Calculated properties

- diamond-cubic Ge (Fd-3m, #227), complex of a substitutional gallium impurity and a substitutional arsenic impurity, defect charge 0, lattice constants taken from experiment: DFT (r2SCAN) Bader charge of Ge (mean over 3 atoms 3.0 Å from the defect's centre) -0.09 e, Bader charge of Ge (mean over 3 atoms 3.1 Å from the defect's centre) 0.11 e, Bader charge of Ge (mean over 5 atoms 4.2 Å from the defect's centre) 0.00 e, Bader charge of Ge (mean over 3 atoms 5.0 Å from the defect's centre) 0.00 e